Task: estimate the PBEsol+DMFT result for hexagonal Rh-Co compound Rh3Co7 in #187.
Answer: maximum dynamically screened moment of a d shell in the paramagnetic state 0.909 Bohr magnetons and largest instantaneous d-shell moment m_inst 1.686 Bohr magnetons